{"compound": "tetragonal VOF", "space_group": "P41212", "method": "PBEsol", "calculated band gap Eg [eV]": 0.0}
{"compound": "CsLiTiF6", "space_group": "P312", "system": "(11-20) surface, 5.3 Å film", "method": "HSE06", "calculated band gap Eg [eV]": 7.2}
{"compound": "Mg3ScRu2Ir2Zn4", "space_group": "Cm", "method": "PBEsol", "calculated band gap Eg [eV]": 0.0}
{"compound": "tetragonal Mg2Zn2Al", "space_group": "P4/mbm", "method": "HSEsol", "calculated band gap Eg [eV]": 0.0}
{"compound": "tetragonal ThNiSi", "space_group": "I41md", "system": "(110) face, d_slab = 4.3 Å", "method": "PBEsol", "remark": "doubtful: the gap is so narrow that the bands may be crossed or inverted", "calculated band gap Eg [eV]": 0.0}
{"compound": "ZnAs2", "space_group": "P21/c", "system": "(001) surface, 3.9 Å film", "method": "HSE12", "calculated band gap Eg [eV]": 1.3, "expt.": "bulk ZnAs2 (P21/c): band gap 0.9 eV (298 K)"}
{"compound": "tetragonal BaAlGeF", "space_group": "P4/nmm", "system": "(101) face, d_slab = 15.5 Å", "method": "BEEF-vdW", "calculated band gap Eg [eV]": 0.0}
{"compound": "Ti6Bi2P", "system": "(10-10)-cut slab, approximately 12 Å thick, indexed in the ordered unit cell, with Ta on the outermost Ti sites", "method": "v2-sregTM", "calculated band gap Eg [eV]": 0.0}